DFT results

Calculations on MgTiFe4 (space group F-43m) with DFT-PBEsol (remark: doubtful) yield an atomic volume of 12 Å3/atom.
Calculations on InSiS3 (space group P-31m) with rVV10 yield an atomic volume of 22 Å3/atom.
With DFT-PBEsol, we obtain for SrNiAuCd (space group R3m) ((11-20) biaxial strain, ε = +3%) an atomic volume of 24 Å3/atom.
Calculations on SnFe3Ge2 (space group P6/mmm) with MS0 yield an atomic volume of 15 Å3/atom.